When a neutral vacancy on the Ba sublattice (V<sub>Ba</sub>) in Ba<sub>3</sub>In<sub>2</sub>O<sub>6</sub> (space group No. 139) (Wyckoff position 4e at (0, 0, 0.18), Ba-rich limit) is calculated with DFT (r2SCAN), the energy of formation with atoms fixed at their unrelaxed positions is 9.84 eV and the change in total magnetization is 0.0 Bohr magnetons.
We ran r²SCAN with HSE06 band edges on Tm replacing Mg (Tm<sub>Mg</sub>) in Al<sub>2</sub>MgO<sub>4</sub> (space group No. 63) (remark: further charges may be stable) and found that its number of unpaired non-4f electrons (q = +1) is 0.00 and its number of unpaired non-4f electrons (q = 0) is 1.
We ran DFT (r2SCAN) on half-Heusler MnNiSb (space group F-43m) and found that its saturation magnetization is 0.93 T and its Fermi-level spin polarization is 56 %. When it is measured, the saturation magnetisation is 0.842 T (C1_b half-Heusler).
When type-II clathrate CsNa<sub>2</sub>Si<sub>17</sub>(1 0 0) (terminated by half a layer of Na over 2 Si) is calculated with DFT (r2SCAN), the direction-averaged surface stress (tensile positive) is -0.2 N/m.
We ran r²SCAN+rVV10 on a neutral Bi vacancy in SrBi2O4 (space group C2/m) (site 4i at 0.1 0 0.81, Bi-rich) and found that its formation enthalpy is 5.13 eV.
We ran DFT (r2SCAN) on GaMgNd(11-21) (space group No. 189) (terminated by 2 Ga over 2 Nd) and found that its E<sub>vac</sub> − E<sub>F</sub> is 3.72 eV.
We ran DFT (r2SCAN) on Au<sub>3</sub>La<sub>4</sub>Pd(0 1 1) (space group No. 25) (terminated by Au over Au and La and, on the other side, terminated by La over La and Pd) and found that its average surface energy of the two slab faces is 1.12 J/m² and its average of the principal surface stresses (mean of both faces, tension positive) is 0.4 N/m.
When the (010) surface of Sc6SiTe5 (space group C2/m) (ending in Te over Te and 2 Sc) is calculated with DFT (r2SCAN), the direction-averaged surface stress (tensile positive) is 1.0 N/m.
We ran hybrid DFT (HSE06) on Br<sub>8</sub>Mg<sub>3</sub>Pb (space group No. 166) and found that its theoretical single-layer band gap is 4.29 eV.
When GaHo<sub>3</sub>O<sub>6</sub>(1 0 0) (space group No. 36) (terminated by half a layer of O over Ho, half a layer of O and HoGaO<sub>2</sub>) is calculated with DFT (r2SCAN) (remark: 4f levels left out), the empty surface state depth below E<sub>C</sub> is 0.71 eV and the direction-averaged surface stress (tensile positive) is -0.4 N/m.
We ran DFT (r2SCAN) on a random alloy of Y<sub>3</sub>ScIr<sub>7</sub>Ge<sub>6</sub> (space group No. 229) and found that its mixing enthalpy ΔH<sub>mix</sub> is 4.4 meV atom⁻¹, its interaction parameter Ω is 0.099 eV per shared site, its D<sub>calc</sub> is 12.13 g/cm3 and its excess volume relative to Vegard's law is 0.0 %.
When the (1 1 1) facet of gupeiite (Fe<sub>3</sub>Si) (terminated by half a layer of Fe over Fe and Si) is calculated with DFT (r2SCAN), the surface formation energy is 2.41 J/m².
We ran r²SCAN+rVV10 on Zn(NO<sub>3</sub>)<sub>2</sub>·2H<sub>2</sub>O(1 0 0) (space group No. 14) (terminated by O over H) and found that its surface relaxation Δz of the outer O atoms (relative to the slab center, outward positive) is 0.02 Å.
When the (10-1) surface of Ti3Sn5S12 (space group Pm) (ending in Sn over S, 2 S and Sn) is calculated with r²SCAN+rVV10, the average surface energy of the two slab faces is 0.33 J/m², the empty surface state depth below E<sub>C</sub> is 0.32 eV and the average of the principal surface stresses (mean of both faces, tension positive) is 0.1 N/m.
When CaMgOS(1 2 0) (space group No. 29) (terminated by CaS over MgO, from the bulk band edges) is calculated with DFT (r2SCAN), the EA is 1.86 eV.
We ran r²SCAN+rVV10 with HSE06 band edges on Mg vacancy in MgHg3Te4 (space group P-43m) (in the growth that favours it most) (remark: further charges may be stable) and found that its ΔE<sub>f</sub>(q = +4) with the Fermi energy at the VBM is 1.48 eV, its ΔE<sub>f</sub>(q = +3) with the Fermi energy at the VBM is 1.30 eV, its ΔE<sub>f</sub>(q = +2) with the Fermi energy at the VBM is 1.10 eV, its ΔE<sub>f</sub>(q = 0) with the Fermi energy at the VBM is 1.31 eV and its ΔE<sub>f</sub>(q = -2) with the Fermi energy at the VBM is 1.86 eV.
We ran DD-RSH-CAM on a vacancy on the I sublattice (V<sub>I</sub>) in B<sub>5</sub>IMg<sub>8</sub>N<sub>10</sub> (space group No. 74) and found that its (+/0) defect level above the top of the valence band is 4.07 eV, its (+/0) defect level below the bottom of the conduction band is 1.30 eV, its (0/−) defect level above the top of the valence band is 4.91 eV and its (0/−) defect level below the bottom of the conduction band is 0.45 eV.
We ran PBE0 on Ba on Hf's site next to Lu on Hf's site in monoclinic HfO2 (space group P21/c) (remark: the host may rearrange around Ba_Hf–Lu_Hf(0); the host may rearrange around Ba_Hf–Lu_Hf(-1)) and found that its (0/−) defect level above the top of the valence band is 1.22 eV.
When the H self-interstitial (H<sub>i</sub>) in CoH<sub>6</sub>KSr (space group No. 216) is calculated with r²SCAN with HSE06 band edges, the number of unpaired electrons in the +1 charge state is 0.00, the number of unpaired electrons in the 0 charge state is 1 and the number of unpaired electrons in the -1 charge state is 0.00.
We ran hybrid DFT (HSE06) on a vacancy of Si next to interstitial O in zinc-blende SiGe (space group F-43m) (an ordered alloy) (remark: v_Si–O_i(0) can rearrange into a lower defect; v_Si–O_i(-1) can rearrange into a lower defect) and found that its (0/−) defect level above the top of the valence band is 0.51 eV and its (0/−) defect level below the bottom of the conduction band is 0.59 eV.
We ran r²SCAN with HSE06 band edges on a vacancy on the O sublattice (V<sub>O</sub>) in cubic OSZr (remark: further charges may be stable) and found that its luminescence band width at room temperature for capture of an electron by the defect with charge +2 is 0.41 eV.
We ran r²SCAN+rVV10 with HSE06 band edges on a vacancy on the Rb sublattice (V<sub>Rb</sub>) in Br<sub>9</sub>RbTi<sub>2</sub> (space group No. 13) (host decomposition products as atomic reservoirs) (remark: further charges may be stable) and found that its formation energy for E<sub>F</sub> in the middle of the band gap is 1.03 eV.
When Bi vacancy in Bi2GeO5 (space group Cmc21) (in the growth that favours it most) is calculated with r²SCAN with HSE06 band edges (remark: further charges may be stable), the ΔE<sub>f</sub>(q = +3) with the Fermi energy at the VBM is 2.45 eV, the ΔE<sub>f</sub>(q = +2) with the Fermi energy at the VBM is 2.83 eV, the ΔE<sub>f</sub>(q = +1) with the Fermi energy at the VBM is 3.58 eV, the ΔE<sub>f</sub>(q = 0) with the Fermi energy at the VBM is 4.91 eV, the ΔE<sub>f</sub>(q = -1) with the Fermi energy at the VBM is 6.42 eV and the ΔE<sub>f</sub>(q = -3) with the Fermi energy at the VBM is 8.53 eV.
When interstitial Se in Ge3TeSe2 (space group P3m1) is calculated with r²SCAN+rVV10 with HSE06 band edges (remark: further charges may be stable), the (0/2−) defect level above the top of the valence band is 0.55 eV and the (0/2−) defect level below the bottom of the conduction band is 0.15 eV.